## thermal ALD of Ru on Ru(10-15) from Ru(1,3-cyclohexadiene)(CO)3, followed by CH3OH, doses: 10 Pa for 2 s then 100 Pa for 10 s, with 5 s purges, chd: 1,3-cyclohexadiene
a mean-field microkinetic model on r²SCAN+rVV10//rev-vdW-DF2 (worse than guessing on published processes) results
remark: this model missed its lab check; every site acts as a step edge in the model; the precursor already loosens a ligand as it lands; the model has no sink for the precursor's carbon, so any that stays limits growth; self-limited growth, with solid C favoured; not yet steady
net growth per cycle of ruthenium at a deposition temperature of 100 °C: 0.32 atoms/nm²